Simulation summary

PBEsol run on tetragonal perovskite strontium hafnate, (100) slab, 8.6 Å slab finished: CBM depth below vacuum = 2.26 eV
PBE0@PBE run on ordered Sb2S0.5Se0.5Te2 (Cm, No. 8) finished: calculated Eg (direct) = 0.910 eV
PBE+D3(BJ) run on Al4 Li5 (P-3m1, No. 164), (10-10) slab, 15.4 Å slab finished: electronic DOS in a window of about ±0.2 eV centered on the Fermi energy = 0.271 states/eV per atom
SevenNet-l3i5 (machine-learned potential) run on ordered Hf0.5Ti0.5O2 (P2_1/m, No. 11), neutral point defect V_O (2-fold site), 24-atom supercell, elemental reference states (remark: doubtful: it relaxed to a cell whose proportions differ from the given one's by over 8%) finished: formation energy = 5.00 eV